Simulation summary

r2SCAN meta-GGA run on hexagonal Au2 Ga2 Sn1 (space group P63/mmc) finished: ε_2 at 0.5 eV excluding the intraband (Drude) term = 72, ε_2 at 0.75 eV excluding the intraband (Drude) term = 51, ε_2 at 1 eV excluding the intraband (Drude) term = 35, ε_2 at 1.25 eV excluding the intraband (Drude) term = 38, ε_2 at 1.5 eV excluding the intraband (Drude) term = 42, ε_2 at 2 eV excluding the intraband (Drude) term = 33
r2SCAN+rVV10 run on rhombohedral Au1 Ba8 Pt3 (space group R-3m) (remark: metallic, and in good metals electrons carry most of the heat) finished: bulk modulus divided by modulus of rigidity = 2.36, v_l = 2.03 km s⁻¹, transverse speed of sound = 1.05 km s⁻¹, average acoustic velocity = 1.18 km s⁻¹, Debye temperature θ_D = 98 K, theoretical minimum κ_L = 0.18 W m-1 K-1
r2SCAN+U run on Ba3Cu3Sc4O12 (space group I4/mcm) finished: average Bader charge of Ba = 1.56 e, average Bader charge of Cu = 1.02 e, average Bader charge of Sc = 2.08 e, average Bader charge of O = -1.34 e
r2SCAN+rVV10 run on triclinic C20H14F4I2N4O2 (space group P-1) finished: computed bandgap energy = 3.39 eV
r2SCAN+rVV10 run on orthorhombic Cs1 Hg1 Sc1 Se3 (space group Cmcm) finished: electron mass parallel to the a-axis = 0.47 m₀, c-axis electron effective mass = 2.4 m₀, conduction-band effective mass along b = 3.0 m₀
r2SCAN+rVV10 run on monoclinic ordered KBr0.2Cl0.8 (space group C2/m) finished: effective hole mass parallel to b = 1.2 m₀, hole effective mass along [100] = 29 m₀
r2SCAN meta-GGA run on tetragonal Al1 Ba1 Pd1 Si2 (space group I-4m2) finished: bulk modulus K = 82 GPa
r2SCAN+U run on K2SrNi(NO2)6 (space group Fm-3) finished: bandgap pressure coefficient α_P = -76.3 meV/GPa, computed band gap volume deformation potential = 2.90 eV, computed derivative of the smallest direct gap with respect to ln V = 2.76 eV, logarithmic volume derivative of the magnetic moment = -0.09, incompressibility K = 38.1 GPa
r2SCAN+rVV10 run on orthorhombic C2H8CdCl2N4S2 (space group Pmn21) finished: modulus of rigidity (G) = 9.5 GPa, tensile modulus = 24.4 GPa, transverse contraction ratio = 0.29, volumetric mass density = 2.37 g cm⁻³, incompressibility K = 16.9 GPa, universal anisotropy index (5G_V/G_R + K_V/K_R − 6) = 2.3
r2SCAN meta-GGA run on tetragonal Bi1 Cu2 O2 Pr1 Se2 (space group P4mm) finished: energy separation between the two highest valence bands = 0.00 eV
r2SCAN meta-GGA run on Ag5SF2 (space group Cm) finished: real permittivity ε′ at 633 nm = 3.8, imaginary part of the dielectric function at 633 nm = 9.5
r2SCAN meta-GGA run on monoclinic H9 N1 O8 P2 (space group P21/c) finished: r2SCAN E_g w/o SOC = 6.40 eV
r2SCAN+U run on monoclinic F1 Mo1 O4 P1 (space group C2/m) finished: F 2p orbital occupancy per atom = 5.6, occupied F 2p band centre relative to the VBM = -4.87 eV
r2SCAN with spin–orbit coupling run on tetragonal I2 K2 O1 Rb2 (space group I4/mmm) finished: hole-band spin splitting = 0.00 meV, linear-in-k valence-band spin-splitting parameter = 0.00 eV Å, conduction band spin-splitting energy = 0.00 meV, conduction-band spin-splitting coefficient α = 0.00 eV Å
r2SCAN+U+rVV10 shifted to the HSE06 gap run on V3SBr4Cl3 (space group Cm) finished: refractive index n for 589 nm light polarised at 31° to the c axis = 2.15, 589 nm refractive index along an indicatrix axis inclined at 32° to a = 2.34, n (E ∥ b, λ = 589 nm) = 2.58
r2SCAN meta-GGA run on hexagonal Au1 C2 Cu1 Sc4 (space group P-6m2) finished: real permittivity ε′ at 633 nm = 15, imaginary part of the dielectric function at 633 nm = 19